Calculated properties

Compound  System  Method  Remark  Result
adsorbate-free Cu(111)  reaction F* + SiF3* → SiF4 (ligand's removal by a reducing agent's fragment; following SiF4 → SiF3* + F*; the grafted Si is bonded to two Cu of the surface), slab model with a 0.88 nm² lateral cell  r2SCAN+rVV10  -  TS distance between the Si and F atoms that become bonded 2.11 Å; TS bond length of the shorter of the two Si–Cu bonds that are cleaved 2.93 Å; R(Si-Cu) in the transition-state geometry, longer of the two bonds broken 4.99 Å; TS bond length r(F–Cu), shortest of 3 bonds broken in the reaction 2.09 Å; TS bond length r(F–Cu), longest of 3 bonds broken in the reaction 2.57 Å; lower bound on the imaginary vibrational wavenumber of the transition state 155 cm⁻¹
4H-SiC(0001) slab whose top-layer Si atoms are each capped with a single H  etch step (*C)3Si• + CF4(g) → (*C)3SiF + CF3(g) (the dangling bond taking F from CF4), simulation box with 0.98 nm² in-plane area  r2SCAN+rVV10  on the hexagonally stacked one of this polytype's two terraces  Si-F distance at the transition state (a bond that the reaction forms) 2.13 Å; scissile F–C bond length in the transition structure 1.65 Å; ν_imag(TS) (lower bound) 687 cm⁻¹